Calculations on an O atom (bonded to 2 In and 1 Ga at 1.89 to 2.19 Å) in amorphous InGaO_x (In/Ga = 1/1) (defect-free quenched configuration #1) with r2SCAN with semicore states (remark: such values missed their lab check; a learned potential made the glass) yield a quadrupole coupling C_Q of ¹⁷O of 5.06 MHz.
With LAK on r2SCAN geometries, we obtain for an O atom (bonded to 1 In and 2 Ga at 1.84 to 2.28 Å) in a-InGaZnO4 (cooling rate 3 K/ps) (defect-free quenched configuration #5) (remark: such values missed their lab check; a learned potential made the glass) a quadrupole coupling C_Q of ¹⁷O of 4.20 MHz.
With DFT (r2SCAN), we obtain for the F_O–C_Al center in sapphire (alumina) (q = +2) (remark: such values missed their lab check, which had only other elements) an initial-state Al 2p binding-energy shift from the perfect crystal (one atom 2.2 Å from the defect's centre) of 1.35 eV, an initial-state Al 2p binding-energy shift from the perfect crystal (one atom 2.5 Å from the defect's centre) of 0.34 eV, an initial-state Al 2p binding-energy shift from the perfect crystal (one atom 2.9 Å from the defect's centre, the lower in value of 2 sorts there) of 0.81 eV, an initial-state Al 2p binding-energy shift from the perfect crystal (one atom 2.9 Å from the defect's centre, the higher in value of 2 sorts there) of 1.09 eV and an initial-state Al 2p binding-energy shift from the perfect crystal (one atom 3.3 Å from the defect's centre) of 1.02 eV.
With HSE06 on r2SCAN geometries, we obtain for a Zn atom (bonded to 4 O; 3.82 Å from the defect) at interstitial H (charge +1; as a hydroxyl; nearest metals Ga at 2.4 Å, Zn at 2.4 Å, Zn at 2.4 Å, Zn at 2.7 Å and Zn at 2.9 Å) in amorphous GaZnO_x (Ga/Zn = 1/2) (remark: such values missed their lab check; a learned potential made the glass; includes a lasting rearrangement of the glass) a quadrupole coupling C_Q of ⁶⁷Zn of 30.2 MHz.
Calculations on the reaction IrCl(CO)2(a) → Ir(CO)2(a) + Cl(a) on IrSi(011), Si termination, b < a < c axis convention with r2SCAN+rVV10//rev-vdW-DF2 (remark: this method puts whole depositions too far uphill) yield a reaction energy (each species adsorbed separately) of -0.76 eV.
With PBEsol ΔSCF on HSE06 geometries, we obtain for an In atom (bonded to 4 As at 2.61 to 2.62 Å; 7.1 Å into the In0.5Ga0.5As from the interface) in a stack of Al2O3 on In0.5Ga0.5As(110) (remark: atoms' shifts narrowly missed their lab check; one small model of the interface; the alloy is an ordered stand-in) a core-level In 3d binding-energy shift (relative to the mean line inside the In0.5Ga0.5As) of 0.03 eV, an initial-state part of the In 3d shift (relative to the mean line inside the In0.5Ga0.5As) of 0.03 eV and a final-state (screening) part of the In 3d shift (relative to the mean line inside the In0.5Ga0.5As) of 0.00 eV.
With r2SCAN+rVV10, we obtain for Cu5 adsorbed on single-layer 1T-SnS2 (lowest-energy structure found, unreacted with the surface) (remark: this method missed its lab check; rests on an intact structure that is metastable against reacting with the surface) a binding energy per atom against isolated adatoms (positive if bound) of -0.25 eV, an energy to detach one atom as an isolated adatom of 0.14 eV, an energy per atom relative to the bulk metal of 1.21 eV and a binding energy per atom against free atoms (positive if bound) of 2.92 eV.
With DFT-PBEsol, we obtain for V_Ti in C54-titanium disilicide (remark: not checked against measurements) a relaxation volume of -3.5 Å³, a slope of the formation energy with tensile biaxial strain in the (001) plane of 71 meV/% and a slope of the formation energy with tensile strain under uniaxial stress along [100] of 48 meV/%.
With DFT (r2SCAN), we obtain for rock salt-type Al0.75Sc0.25N:Gd (2.08% of cations) (zero external stress, random alloy modelled by one Al35Sc12GdN48 SQS) (remark: not checked against measurements) a lattice constant a of 4.203 Å.
Calculations on the reaction Ga* + 3 F* + 2 HCl(g) → Ga vacancy + GaFCl2(g) + 2 HF(g) at a top Ga atom (originally bonded to 6 F) on sixfold-coordinated site on GaF3(01-12) (2.01 nm² slab cell) with rev-vdW-DF2//r2SCAN+rVV10 (remark: r2SCAN+rVV10 missed its lab check on which materials etch) yield an overall reaction energy per atom removed of 2.85 eV.
Calculations on an O atom (bonded to 2 In, 1 Ga and 1 Zn; 3.95 Å from the defect) at interstitial H (charge -1; as a hydroxyl; nearest metals In at 2.6 Å, In at 2.6 Å, In at 2.7 Å, Ga at 2.8 Å and In at 2.8 Å) in amorphous In-Ga-Zn oxide (In:Ga:Zn = 2:2:1) with LAK on r2SCAN geometries (remark: such values missed their lab check; a learned potential made the glass; it may ionize in a larger cell; metals trap two of the electrons, and in HSE06 such forms are almost never as stable as charge +1) yield a quadrupole coupling C_Q of ¹⁷O of -1.44 MHz.
With rev-vdW-DF2, we obtain for an ordered monolayer of the amine C12H27N (R-NH2 → RNH2*, R = dodecyl) on uncoated TiN(100) substrate (molecules packed at 4.48 per nm², 2 to a cell) a number of gauche bonds in the tails of 0 per cell, a mean number of bonds to the surface of 1 per molecule and a mean bond length from the molecule's N to the surface's Ti of 2.36 Å.
Calculations on Al,Sc-codoped polar orthorhombic (Pca2_1) HfO2 with Al on 3.12% and Sc on 3.12% of the cation sites and compensating vacancies on 1.56% of the O sites (fully relaxed at zero stress, one Hf30AlScO63 special quasirandom structure, uniform switching path that exchanges the polar and spacer layers) with DFT (r2SCAN) (remark: not checked against measurements; another path to the same state is lower) yield a switching barrier of 62.4 meV per formula unit.
Calculations on the formation of Si(OH)(NH2)3 and SiF3(OH) from Si(NH2)3(OSiF3) and H2O in aqueous solution (1 M undissociated species in pure water, implicit solvent only) with DLPNO-CCSD(T)/CBS//B3LYP-D4 plus ωB97M-V/SMD solvation (remark: checked against only a few measurements) yield a Gibbs energy of reaction at 25 °C of 10.5 kJ/mol.
With ωB97M-V//ωB97X-D3(BJ), we obtain for the gas-phase abstraction Al(CH3CH(CH3)O)(CH3)2 + CH3 → Al(CH3CH(CH2)O)(CH3)2 + CH4 a reaction enthalpy at 298 K of -10.0 kJ/mol, a Gibbs energy of reaction at 100 °C and 1 bar of -6.8 kJ/mol, a Gibbs energy of reaction at 200 °C and 1 bar of -6.0 kJ/mol, a Gibbs energy of reaction at 300 °C and 1 bar of -5.3 kJ/mol and a Gibbs energy of reaction at 400 °C and 1 bar of -4.6 kJ/mol.
Calculations on a regular Hf-O bond near the interface of amorphous HfO2 on amorphous In3GaZn2O8 (1.7 Å into the amorphous HfO2 from interface 1, total charge 0, reaction: among the atoms of Hf-O + H2, a step that breaks Zn-O and H-H and forms In-H, Zn-O and O-H) with r2SCAN+rVV10 + transition-state theory with a kT/h prefactor (remark: one path at one site in one model; a more direct path may be much lower; not checked against measurements) yield a log10 of the zero-point-corrected forward rate per second (at 125 °C) of 8.7, a log10 of the zero-point-corrected forward rate per second (at 400 °C) of 10.6, a log10 of the zero-point-corrected reverse rate per second (at 125 °C) of 8.2 and a log10 of the zero-point-corrected reverse rate per second (at 400 °C) of 10.4.
With ωB97M-V//ωB97X-D3(BJ), we obtain for the formation of the NbCl⁺/O⁻ ion pair in electron collisions with free NbOCl molecules (remark: not checked against measurements) a thermochemical threshold energy at 0 K of 13.11 eV.
Calculations on O interstitial in amorphous In-Ga-Zn-O (In:Ga:Zn = 3:1:2) (at a site where it rests at charge 0 as a peroxide ion, with O bonded to Ga at 1.95 Å, Zn at 2.38 Å, and O bonded to Zn at 1.98 Å, In at 2.40 Å, In at 2.50 Å) with HSE06 (relaxed in HSE06) (remark: a learned potential made the glass; not checked against measurements, and a related check on crystals missed; one site in one model; includes a lasting rearrangement of the glass) yield a transition level below conduction band (0/-1) of 0.26 eV, a transition level below conduction band (-1/-2) of 1.10 eV, a transition level above valence band (0/-2) of 1.70 eV, a transition level above valence band (0/-1) of 2.12 eV and a transition level above valence band (-1/-2) of 1.28 eV.
With r2SCAN+rVV10, we obtain for the layered Ruddlesden-Popper perovskite Ca2SnO4 (stress-free, space group Pbca, the ideal Ruddlesden-Popper cell's axes a ≤ b) a lattice constant a of 4.004 Å, a lattice constant b of 4.004 Å, a lattice constant c of 11.719 Å and a volume per formula unit of 93.89 Å³.
With ωB97M-V//ωB97X-D3(BJ), we obtain for the gas-phase reaction SbH2(SiH3)⁻ → SbH(SiH3)⁻ + H (remark: not checked against measurements; the ion is at best metastable) a dissociation energy at 0 K of 0.91 eV.
With B2GP-PLYP-D3(BJ)//ωB97X-D3(BJ), we obtain for the gas-phase dissociation SiPhF2 → SiPhF + F (remark: not checked against measurements) a bond dissociation energy at 0 K of 5.05 eV.
With rev-vdW-DF2, we obtain for diffusion of subsurface O toward the Cu(110) surface (O coverage 1.8 nm⁻², lowest-energy subsurface site (depth ≤ 2.15 Å) → lowest-energy adsorption site) an overall barrier (without zero-point energy) of 0.39 eV, a zero-point correction to the barrier of -0.02 eV and a rate prefactor (300 °C) of 6.5e+12 s⁻¹.
With DFT-PBEsol, we obtain for tantalum at the coincidence-lattice interface between Ru(0001) and the O-terminated (0001) face of α-quartz SiO2 (interfacial solute density of one atom per 0.82 nm², 13:4 surface cells in coincidence at 13.9°, SiO2 side strained by -0.9% and -0.9%) (remark: the same calculation in r2SCAN missed its lab check; an idealized interface, with no sites tried inside the SiO2; a lower, rearranged form isn't counted; the fracture surfaces are metastable; the bare oxygen-rich face may have a lower form) a Rice-Wang change in the work of separation per solute atom (negative if embrittling) (solute on the Ru fracture surface) of 1.72 eV.
With CCSD(T)//ωB97X-D3(BJ), we obtain for the dissociation of PtCl(CO) into Pt(CO) and Cl in the gas phase (remark: not checked against measurements) a bond dissociation energy at 0 K of 2.97 eV.
With scalar-relativistic r2SCAN, we obtain for the K–Cu pair (neutral atoms, isolated) (lowest-energy state found, separate α and β spatial orbitals) an expectation value of S² (0.2 Å apart) of 2.01, an expectation value of S² (0.25 Å apart) of 0.00, an expectation value of S² (0.3 Å apart) of 0.00, an expectation value of S² (0.35 Å apart) of 0.00, an expectation value of S² (0.4 Å apart) of 2.01 and an expectation value of S² (0.45 Å apart) of 2.02.
Calculations on gaseous Rh(acac)(C2H4) (name: (acetylacetonato)(ethylene)rhodium) with binary-encounter-Bethe (BEB) theory on Hartree-Fock orbitals with an ωB97M-V threshold (remark: not checked against measurements; Hartree-Fock's electronic state may differ from DFT's) yield a total electron-impact ionization cross section at 50 eV of 23.3 Å², a total electron-impact ionization cross section at 70 eV of 25.1 Å², a total electron-impact ionization cross section at 100 eV of 24.9 Å², a total electron-impact ionization cross section at 200 eV of 20.4 Å², a total electron-impact ionization cross section at 500 eV of 12.3 Å² and a total electron-impact ionization cross section at 1000 eV of 7.50 Å².
Calculations on a B atom (in BCl2; bonded to 2 Cl, and to 2 O of the surface) of reacted BCl3 (split into BCl2 (on Hf and O) and Cl (on Hf)) on bare monoclinic HfO2(001) (coverage 0.95 per nm²) with PBEsol ΔSCF on r2SCAN+rVV10 geometries (remark: not checked against measurements; the surface is metastable, as it has a lower form; other products may be lower) yield a core-level B 1s binding-energy shift (relative to B bonded to 3 Cl in gaseous BCl3) of -1.58 eV.
Calculations on the EI fragmentation Bi(OH)3 + e⁻ → [OH]⁺ + Bi(OH)2 + 2e⁻ (gas phase) with r2SCAN-D4//ωB97X-D3(BJ) (remark: not checked against measurements) yield a thermochemical threshold energy at 0 K of 16.32 eV.
Calculations on N2O adsorbed on amorphous SiO2 functionalized with Si-CH3 groups at 4.1 per nm² (non-dissociative adsorption, θ = 0.69 nm⁻²) with r2SCAN+rVV10 (remark: not checked against measurements; one small patch, and a learned potential made the glass) yield an adsorption energy (negative if bound) of -0.32 eV.
Calculations on the reaction Mg* + F* + HCOOH(g) → Mg(HCOO)* + HF(g) at a top Mg atom (originally bonded to 5 F) on MgF2(110) (1.58 nm² cell) with RPBE//r2SCAN+rVV10 (remark: not checked against measurements) yield a reaction energy of the ligand's uptake of 0.10 eV.
With scalar-relativistic CCSD(T), we obtain for an isolated pair of neutral Si and Ar atoms (lowest electronic state found, relative to the separate atoms) (remark: not checked against measurements) an interaction energy (0.15 Å apart) of 9127.1 eV, an interaction energy (0.2 Å apart) of 5267.9 eV, an interaction energy (0.25 Å apart) of 3313.0 eV, an interaction energy (0.3 Å apart) of 2249.6 eV, an interaction energy (0.35 Å apart) of 1633.1 eV and an interaction energy (0.4 Å apart) of 1194.3 eV.
Calculations on the reactant complex of the gas-phase abstraction Al(CH3CH(CH3)O)(CH3)2 + CH3 → Al(CH3CH(CH2)O)(CH3)2 + CH4 (spin multiplicity 2) with ωB97X-D3(BJ) yield an entropy at 298 K and 1 bar relative to the separated reactants of -132.9 J/(mol K), a Al-C distance (additional bond between the two reactants) of 2.47 Å, a Al-C Mayer bond order (additional bond between the two reactants) of 0.37, a total Hirshfeld charge on the first reactant's atoms of -0.16 e and a net spin population on the first reactant's atoms of 0.19.